First-principles data

We ran r2SCAN+rVV10 on a shorted capacitor of polar (Pca21) Hf0.5Zr0.5O2 (001) between W(110) electrodes (8 cation planes thick, ordered alloy, bcc W strained to fit the film, abrupt single-domain model, polarization counted from cubic fluorite, with V in place of all the outermost cations and 1/2 O added for each outermost cation at its top interface, polarized toward the top interface) (remark: not checked against measurements; sensitive to spin) and found that its electric flux density at the center of the film is 64.5 μC/cm².